crystal; system; method; distance from the Mn atom to its nearest neighbour, Si (charge +2) [Å]; distance from the Mn atom to its nearest neighbour, Si (charge +1) [Å]
zinc-blende GeSi; Mn interstitial (Mn_i); r2SCAN meta-GGA; 2.47; 2.41